DFT results

We ran RPBE on r2SCAN geometries on P at an Ru site in a-Ru$_{50}$Zr$_{50}$ (arithmetic mean over sites) (remark: the same calculation in r2SCAN missed its lab check; a learned potential made the glass; sites were chosen for an easy hop of the host's atom) and found that its ΔQ relative to Ru self-diffusion (ΔE$_m$ − E$_b$, vacancy mechanism, E$_b$ > 0 for attraction) is -0.42 eV.